We ran r2SCAN+rVV10 on TlAcI in R-3m, rhombohedral (temperature: 600 K) and found that its median group speed of heat-carrying modes in the direction of best heat conduction is 0.99 km s⁻¹ and its median τ of heat-carrying phonons along the κ_max direction is 13 ps.

We ran r2SCAN+rVV10 on germanium antimonide in C2/m, monoclinic (temperature: 600 K) and found that its median group velocity of heat-carrying phonons along the direction of lowest thermal conductivity is 0.82 km s⁻¹ and its κ-weighted median phonon lifetime for transport along the least conductive direction is 19 ps.

We ran r2SCAN+rVV10 on tellurobismuthite (bismuth telluride) (temperature: 300 K) and found that its median group velocity of heat-carrying phonons along the direction of lowest thermal conductivity is 0.71 km s⁻¹ and its κ-weighted median phonon lifetime for transport along the least conductive direction is 46 ps.

When CsYSe4 in P4/nbm (at 300 K) is calculated with r2SCAN+rVV10, the median group speed of heat-carrying modes in the direction of best heat conduction is 1.6 km s⁻¹ and the median τ of heat-carrying phonons along the κ_max direction is 8.6 ps.

We ran r2SCAN+rVV10 on In3AsS3 in Cm, monoclinic (temperature: 600 K) and found that its median group velocity of heat-carrying phonons along the direction of lowest thermal conductivity is 0.90 km s⁻¹ and its κ-weighted median phonon lifetime for transport along the least conductive direction is 6.5 ps.

When CoPt2O6 in P-31m, trigonal (temperature: 600 K) is calculated with r2SCAN+U, the median group speed of heat-carrying modes in the direction of best heat conduction is 1.9 km s⁻¹ and the median τ of heat-carrying phonons along the κ_max direction is 9.7 ps.

We ran r2SCAN+U on CsNiPdF5 in Imma (at 300 K) and found that its median group velocity of heat-carrying phonons along the direction of lowest thermal conductivity is 1.1 km s⁻¹ and its κ-weighted median phonon lifetime for transport along the least conductive direction is 0.90 ps.

We ran r2SCAN on Er3BeCrS7 in P63, hexagonal (temperature: 300 K) and found that its median group speed of heat-carrying modes in the direction of best heat conduction is 2.0 km s⁻¹ and its median τ of heat-carrying phonons along the κ_max direction is 10 ps.

When BaSn(BO3)2 in R-3, rhombohedral (temperature: 600 K) is calculated with r2SCAN, the median group speed of heat-carrying modes in the direction of best heat conduction is 2.1 km s⁻¹ and the median τ of heat-carrying phonons along the κ_max direction is 3.4 ps.

When MnCrSb2O8 in Cmmm, orthorhombic (temperature: 300 K) is calculated with r2SCAN+U, the median group velocity of heat-carrying phonons along the direction of lowest thermal conductivity is 2.7 km s⁻¹ and the κ-weighted median phonon lifetime for transport along the least conductive direction is 14 ps.

We ran r2SCAN on indium antimonate in Cmmm, orthorhombic (temperature: 300 K) and found that its median group speed of heat-carrying modes in the direction of best heat conduction is 3.4 km s⁻¹ and its median τ of heat-carrying phonons along the κ_max direction is 14 ps.

When AuInS in P21/c, monoclinic (temperature: 600 K) is calculated with r2SCAN, the median group velocity of heat-carrying phonons along the direction of lowest thermal conductivity is 0.95 km s⁻¹ and the κ-weighted median phonon lifetime for transport along the least conductive direction is 43 ps.